Computed values

HSEsol predicts that La₁₅CuO₂₄ in I4/m has a theoretical energy band gap of 2.6 eV.
HSE predicts that K₃Y₂(AsO₄)₃ in Ia-3d has a theoretical energy band gap of 5.5 eV.
HSE predicts that Na₃(OH)Te in R3m has a theoretical energy band gap of 3.1 eV.
r2SCAN+rVV10 predicts that TiCd₃ in P-6m2 has a theoretical energy band gap of 0.0 eV.
r2SCAN+rVV10 predicts that Ca₆(BrO)₂(O₂)₅ in P-1 has a theoretical energy band gap of 2.0 eV.
HSE predicts that Rb₂ZrTe₃O₁₂ in R-3m has a theoretical energy band gap of 3.5 eV.
G0W0 with spin-orbit coupling predicts that Sr₃GeN₃ in R-3 has a theoretical energy band gap of 0.9 eV.
DD-r2SCANH with spin-orbit coupling predicts that KAcN₂H₂ in R-3m has a theoretical energy band gap of 3.6 eV.
r²SCAN predicts that AgRh₂O₄ in P2/m has a theoretical energy band gap of 0.0 eV.
r²SCAN predicts that Li₇CuF₈ in Fm-3m has a theoretical energy band gap of 2.5 eV.
HSE gives Cs₂NdScS₄ in P2/c (remark: 4f levels left out) a theoretical energy band gap of 2.8 eV.
HSE gives Tb₃BiO₇ in Cmcm (remark: 4f levels left out) a theoretical energy band gap of 3.0 eV.